First-principles data

## LaCu2Au10 in #69
r²SCAN results
modulus of the copper nuclear quadrupole coupling e²Qq/h: 17.0 MHz
highest nuclear quadrupole resonance frequency of copper: 8.64 MHz

## Cr4InGeC2 in P-6m2
r²SCAN results
avg. Bader vol. (Cr): 9.9 Å3
avg. Bader vol. (In): 22.0 Å3
avg. Bader vol. (Ge): 19.2 Å3
avg. Bader vol. (C): 10.7 Å3

## CoC4N6 in #58
r²SCAN results
formation energy: 0.3 eV per atom

## Y2MnC2 in #62
r²SCAN results
volume: 16 Å^3/atom

## NaAgMnCl6 in #5
r2SCAN+U+rVV10 results
energy offset ΔE to the next same-spin valence band: 0.02 eV

## Y3Ni4Sn2 in #12
r²SCAN results
Im ε_inter at ħω = 0.5 eV: 89
Im ε_inter at ħω = 0.75 eV: 46
Im ε_inter at ħω = 1 eV: 28
Im ε_inter at ħω = 1.25 eV: 22
Im ε_inter at ħω = 1.5 eV: 20
Im ε_inter at ħω = 2 eV: 16

## MgZnMn4S8 in I-4m2
r²SCAN results
Mg-site Vzz: 0.52 ×10²¹ V/m²
EFG asymmetry parameter η at the Mg site: 0.00
modulus of the magnesium nuclear quadrupole coupling e²Qq/h: 2.49 MHz
highest nuclear quadrupole resonance frequency of magnesium: 0.747 MHz
Zn-site Vzz: 1.21 ×10²¹ V/m²
EFG asymmetry parameter η at the Zn site: 0.00

## Na4Ac3PuS8 in #166
r2SCAN+rVV10 results
electron effective mass m*: 11.00 m0

## Ba4AgAuO6 in #63
r²SCAN results
hydrostatic pressure coefficient of the energy gap: -18.0 meV/GPa
computed dE_g/d ln V: 1.36 eV
computed hydrostatic deformation potential of the lowest direct gap (dE/d ln V): 1.28 eV
bulk modulus: 75.4 GPa

## RhGeSbO6 in #163
r²SCAN results
volume: 10 Å^3/atom

## Y6Ni2S in #14
r²SCAN results
Y 4d projected DOS at the Fermi level (states/eV per Y atom): 0.95
Ni 3d projected DOS at the Fermi level (states/eV per Ni atom): 0.37
S 3p projected DOS at the Fermi level (states/eV per S atom): 0.051

## CuNb2O6 in C2/m
r²SCAN results
hydrostatic pressure coefficient of the energy gap: -9.0 meV/GPa
computed dE_g/d ln V: 1.04 eV
computed hydrostatic deformation potential of the lowest direct gap (dE/d ln V): 0.29 eV
normalized volume derivative of the magnetic moment, (V/M)(dM/dV): 0.10
bulk modulus: 115 GPa